Computed values

Mo2Se3Te (P3m1, trigonal), +1.6% biaxial strain in the (0001) plane / PBE+D3(BJ) (remark: doubtful) / static εr 16.5
GeSiO4 (Cmmm, orthorhombic), +1.5% uniaxial strain along [100], other dimensions held / DFT (PBE) / static εr 14.1
KCaCO3F (P-6m2) / DFT (r2SCAN) / static εr 7.4
AgKBr2 (P-3m1, trigonal), -1.5% biaxial strain in the (0001) plane / DFT (PBEsol) / static εr 7.9
AgLaO2 (R-3m, rhombohedral) / DFT (PBEsol) / static εr 11.8
monoclinic lithium metaborate, at 2 GPa / DFT (PBEsol) / static εr 5.5
Sn3Hf3N8 (R3, rhombohedral) / DFT (PBEsol) (remark: doubtful) / static εr 15.4
ThCN (C2/m, monoclinic), +2% biaxial strain in the (100) plane / DFT (PBEsol) / static εr 20.5
Al2PAs (R3m, rhombohedral), +2.4% biaxial strain in the (0001) plane / DFT (PBEsol) / static εr 11.4
MgZnO2 (R-3m) / DFT (PBE) / static εr 18.2
hexagonal gallium(III) nitride, -0.75% biaxial strain in the (0001) plane / DFT (PBE) / static εr 10.7; vs expt.: unstrained GaN (P63mc): static permittivity = 8.9 (300 K)
Mg2ZnO3 (P-3m1) / AM05+U / static εr 13.4